## CuTiGe (space group I4/mmm)
r2SCAN+SOC results
density of electronic states g(E) within roughly 0.2 eV on either side of the Fermi level: 0.335 states/eV per atom

## TaWMo (space group I4mm)
r2SCAN+SOC results
density of electronic states g(E) within roughly 0.2 eV on either side of the Fermi level: 0.381 states/eV per atom
Fermi velocity averaged over the Fermi surface: 7.595 10⁵ m/s

## YNiCuZn(11-20) surface (space group R3m), 6.2 Å film
HSE06 results
remark: doubtful: it includes the strain energy of another functional's geometry
surface energy γ: 1.31 J m⁻²

## LaTaGe, (100) film, about 8 Å thick (on the ordered crystal's own axes), with Sc for the outermost La
PBEsol results
average nearest-neighbor distance: 2.754 angstrom
thickness between the outermost atoms: 6.224 angstrom
nearest-neighbour distance from a substitution site to the rest of the slab: 2.806 angstrom

## SrLaAg2Ge2(11-20) surface (space group P-3m1), 9.1 Å film
r2SCAN+SOC results
work function Φ: 3.65 eV

## CaLaAgTe3 (space group P21/m)
HISS+SOC results
calculated minimum vertical band gap: 1.425 eV
mh* (harmonic average over directions): 0.379 mₑ

## Ti4RuFe3(110) surface (space group P4/mmm), 6.3 Å film
r2SCAN results
remark: doubtful
total magnetic moment per atom: 0.31 Bohr magnetons per atom

## YZrGe, (100)-cut slab, about 8 Å thick (on the ordered crystal's own axes), with Tb for the outermost Y
PBEsol results
total magnetic moment per atom: 1.08 Bohr magnetons per atom

## SrAuSi (space group P-6m2), Li substituting for Au (Li_Au), 1 in 8
r2SCAN results
substitution energy E_sub: 1.42 eV

## MgAg2Cu (space group I-4m2), neutral Ag antisite on the Mg site (Ag_Mg), 36-atom cell
PBEsol results
density of electronic states g(E) within roughly 0.4 eV on either side of the Fermi level: 0.290 states/eV per atom

## CaCoTeO5 (space group C2/c)
PBEsol results
lowest zone-center optical phonon frequency (negative if imaginary): -53.22 cm⁻¹

## Pd5ZnBi (space group P4/mmm), Sb substituting for Bi, 1 in 4
r2SCAN+SOC results
substitution energy E_sub: -0.80 eV

## Zr3Ir2PdAl3, (10-10)-cut slab, about 12 Å thick (on the ordered crystal's own axes), with Hf for the outermost Zr
HSE06 results
work function Φ: 4.17 eV

## ZrPt5 (space group P2/m)
PBEsol results
cell volume per atom: 15.7 Å³ per atom

## Ba5Ag3 (space group Fmmm), neutral Ag vacancy (site 1 of 3), 32-atom cell, Ba-rich
BEEF-vdW results
remark: doubtful: it includes the strain energy of another functional's geometry
E_form: 0.45 eV

## Fe3Ni7 (space group C2/m)
r2SCAN results
formation enthalpy: -0.11 eV atom⁻¹